Simulation summary

Task: estimate the ωB97M-V/SMD//B3LYP-D4 result for the third intermediate of the wet etch of AlAs by aqueous H3PO4, for cleavage of the Al-As bond of the cluster Al(OH)2(H2O)-AsH2 (3 further explicit waters, etchant at 1 mol/L, a path on which the metal first binds the new group; at this point: with the bond whole and a new group other than water on the metal).
Answer: Al-As Wiberg bond order (bond to the leaving group) 0.41, intrinsic atomic orbital charge on the central Al 1.43 e and intrinsic atomic orbital charge on the leaving As 0.27 e